Computed values

- Mo3Hf2N4 (P-3m1, No. 164): rVV10 (remark: doubtful: it includes the strain energy of another functional's geometry) formation energy -0.85 eV/atom
- Zn4MgS4Se (Imm2, No. 44): r²SCAN formation energy -1.08 eV/atom
- Sn2MgPb2S5 (R-3m, No. 166): mBEEF (remark: doubtful: it includes the strain energy of another functional's geometry) formation energy -0.61 eV/atom
- WTaCSi (R3m, No. 160): DFT-LDA (remark: doubtful: it includes the strain energy of another functional's geometry) formation energy -0.19 eV/atom
- CuCsAs (C2/m, No. 12): DFT-LDA (remark: doubtful: it includes the strain energy of another functional's geometry) formation energy -0.24 eV/atom
- C2H8ClNOGe (P-1, No. 2): rVV10 formation energy -0.24 eV/atom
- TiCs2F2Br4 (C2/m, No. 12): SCAN+rVV10 (remark: doubtful: it includes the strain energy of another functional's geometry) formation energy -2.46 eV/atom
- HfZnO3 (Amm2, No. 38): GGA-PBEsol formation energy -2.41 eV/atom
- Ni2Co3Ru (Amm2, No. 38): r²SCAN (remark: doubtful) formation energy 0.09 eV/atom
- Sn3Ta2SSe9 (P3m1, No. 156): rev-vdW-DF2 formation energy -0.49 eV/atom
- CaSrBa2S4 (P-1, No. 2): r²SCAN formation energy -2.39 eV/atom
- MnCr2ZrO8 (Cm, No. 8): HSE (remark: doubtful: it includes the strain energy of another functional's geometry) formation energy -2.11 eV/atom
- ZnCd2Mg2S5 (Cm, No. 8): GGA-PBEsol formation energy -0.97 eV/atom
- InGa2BAs4 (P-4m2): r²SCAN formation energy -0.17 eV/atom
- Ca3STe2 (P-3m1, No. 164): HSE formation energy -1.96 eV/atom
- C7H6N2S8 (C2): DFT-LDA (remark: doubtful: it includes the strain energy of another functional's geometry) formation energy 0.09 eV/atom
- Mg4Hg2S2Te3Se (Cm, No. 8): r²SCAN formation energy -0.92 eV/atom
- TaMo2TiO8 (P-6m2, No. 187): HSE (remark: doubtful: it includes the strain energy of another functional's geometry) formation energy -2.15 eV/atom
- InAlAg2S2Te2 (C2, No. 5): HSE formation energy -0.55 eV/atom
- Cu7Nb (Fm-3m, No. 225): MACE-MPA-0 (machine-learned potential) formation energy 0.22 eV/atom
- Zn4Fe3Ru (P4/mmm, No. 123): GGA-PBEsol formation energy 0.10 eV/atom
- Co3Pt2Fe3 (P-4m2, No. 115): SevenNet-l3i5 (machine-learned potential) formation energy -0.15 eV/atom
- W4SeTe7 (Pm): vdW-DF-cx (remark: doubtful: it includes the strain energy of another functional's geometry) formation energy -0.04 eV/atom
- Co4SrBaO8 (P-31m, No. 162): GGA-PBEsol (remark: not the ground state; doubtful) formation energy -1.51 eV/atom
- Nb2WO6 (C222, No. 21): GGA-PBEsol formation energy -1.95 eV/atom
- GaCuHf (Pnma, No. 62): rSCAN (remark: doubtful: it includes the strain energy of another functional's geometry) formation energy -0.44 eV/atom
- AuAgS (Ima2, No. 46), P1-type order, 50% pairs of dissimilar atoms: r²SCAN+D3(BJ) formation energy -0.07 eV/atom
- Ru3Ba2O8 (C2/m, No. 12): MS-B86bl (remark: doubtful: it includes the strain energy of another functional's geometry) formation energy -1.44 eV/atom
- VW4B6 (Cmmm, No. 65): GGA-PBEsol formation energy -0.51 eV/atom
- MoCoPt2 (P4/mmm): DFT-LDA (remark: doubtful: it includes the strain energy of another functional's geometry) formation energy -0.11 eV/atom
- Rh4Ru (R-3m): HSE formation energy 0.02 eV/atom
- Fe2Ti2Zr2As3 (Ima2, No. 46): SevenNet-l3i5 (machine-learned potential) formation energy -0.76 eV/atom